## product complex for the gas-phase abstraction reaction RhF<sub>6</sub> + GeH<sub>3</sub> → RhF<sub>5</sub> + GeH<sub>3</sub>F, triplet
ωB97M-V//ωB97X-D3(BJ) results
remark: not checked against measurements
enthalpy at 298 K relative to the separated reactants: -501.5 kJ/mol

## gas-phase WOF<sub>4</sub>···SiH<sub>2</sub>I<sub>2</sub> adduct formed prior to ligand exchange to WOF<sub>3</sub>I and SiH<sub>2</sub>FI, singlet
r2SCAN-D4//ωB97X-D3(BJ) results
remark: not checked against measurements
enthalpy at 298 K relative to the separated reactants: -23.0 kJ/mol

## pre-reactive complex in the gas-phase reaction of Al(CH<sub>3</sub>)<sub>2</sub>Cl with (CH<sub>3</sub>)<sub>3</sub>CNH<sub>2</sub> forming Al((CH<sub>3</sub>)<sub>3</sub>CNH)(CH<sub>3</sub>)Cl and CH<sub>4</sub>, singlet
PW6B95-D3(BJ)//ωB97X-D3(BJ) results
remark: not checked against measurements
enthalpy at 298 K relative to the separated reactants: -127.3 kJ/mol

## reactant complex of the gas-phase protolysis MoHCp(CO)3 + HCOOH → MoH(HCOO)(CO)3 + CpH, singlet
PW6B95-D3(BJ)//ωB97X-D3(BJ) results
remark: not checked against measurements
enthalpy at 298 K relative to the separated reactants: -19.3 kJ/mol

## the reactant complex of the gas-phase abstraction Cu(P(CH3)3)(acac) + O → Cu(CH3C(O)CHC(CH2)O)(P(CH3)3) + OH, triplet; acac: acetylacetonate
ωB97M-V//ωB97X-D3(BJ) results
remark: not checked against measurements
enthalpy at 298 K relative to the separated reactants: -160.1 kJ/mol

## RC for the gas-phase protolysis SnCl<sub>2</sub> + HN(CH<sub>3</sub>)<sub>2</sub> → Sn(N(CH<sub>3</sub>)<sub>2</sub>)Cl + HCl, singlet
PBE0-D3(BJ)//ωB97X-D3(BJ) results
remark: not checked against measurements
enthalpy at 298 K relative to the separated reactants: -111.2 kJ/mol

## Ta(CH<sub>3</sub>)<sub>3</sub>Cl<sub>2</sub>···SiHCl reactant complex on the gas-phase insertion pathway to Ta(SiHClCH<sub>3</sub>)(CH<sub>3</sub>)<sub>2</sub>Cl<sub>2</sub>, singlet
r2SCAN-D4//ωB97X-D3(BJ) results
remark: not checked against measurements
enthalpy at 298 K relative to the separated reactants: -84.3 kJ/mol

## the reactant complex of the gas-phase ligand exchange Hf(N(CH3)2)3Cp + AlCl3 → Hf(N(CH3)2)3Cl + AlCpCl2, singlet
r2SCAN-D4//ωB97X-D3(BJ) results
remark: not checked against measurements
enthalpy at 298 K relative to the separated reactants: -183.0 kJ/mol

## reactant complex of the gas-phase ligand exchange Hf(N(CH3)2)3Cp + AlH3 → HfH(N(CH3)2)3 + AlH2Cp, singlet
PBE0-D3(BJ)//ωB97X-D3(BJ) results
remark: not checked against measurements
enthalpy at 298 K relative to the separated reactants: -164.2 kJ/mol

## WO<sub>2</sub>Cl<sub>2</sub>···GeH<sub>2</sub> reactant complex on the gas-phase insertion pathway to WO<sub>2</sub>(GeH<sub>2</sub>Cl)Cl, singlet
ωB97M-V//ωB97X-D3(BJ) results
remark: not checked against measurements
enthalpy at 298 K relative to the separated reactants: -90.9 kJ/mol

## reactant complex of the gas-phase oxidative addition Rh(C2H4)Cp + HBr → RhH(C2H4)CpBr, singlet
ωB97M-V//ωB97X-D3(BJ) results
remark: not checked against measurements
enthalpy at 298 K relative to the separated reactants: -56.3 kJ/mol

## reactant complex of the gas-phase protonolysis Ni(acac)2 + HN(CH<sub>3</sub>)<sub>2</sub> → Ni(N(CH<sub>3</sub>)<sub>2</sub>)(acac) + Hacac, triplet; Hacac: acetylacetone (enol), acac: acetylacetonate
r2SCAN-D4//ωB97X-D3(BJ) (ωB97X-V for some structures) results
remark: not checked against measurements; a ground state's spin is unsure
enthalpy at 298 K relative to the separated reactants: -94.4 kJ/mol

## gas-phase HfH<sub>3</sub>(CH<sub>3</sub>O)···BH<sub>3</sub> adduct formed prior to ligand exchange to HfH<sub>4</sub> and BH<sub>2</sub>OCH<sub>3</sub>, singlet
ωB97M-V//ωB97X-D3(BJ) results
remark: not checked against measurements
enthalpy at 298 K relative to the separated reactants: -228.9 kJ/mol

## intermediate in the gas-phase exchange of ligands between HfF<sub>4</sub> and BCl<sub>3</sub> to give HfClF<sub>3</sub> and BCl<sub>2</sub>F, singlet, with both the old and the new bonds
ωB97M-V//ωB97X-D3(BJ) results
remark: not checked against measurements
enthalpy at 298 K relative to the separated reactants: -54.2 kJ/mol

## reactant complex of the gas-phase protolysis Ti(N(CH3)2)3Cp + HCOOH → Ti(N(CH3)2)3(HCOO) + CpH, singlet
r2SCAN-D4//ωB97X-D3(BJ) results
remark: not checked against measurements
enthalpy at 298 K relative to the separated reactants: -50.7 kJ/mol

## product complex of the gas-phase ligand exchange AlH(CH3)2 + Al(N(CH3)2)3 → AlH(N(CH3)2)(CH3) + Al(N(CH3)2)2(CH3), singlet
PBE0-D3(BJ)//ωB97X-D3(BJ) results
remark: not checked against measurements
enthalpy at 298 K relative to the separated reactants: -246.3 kJ/mol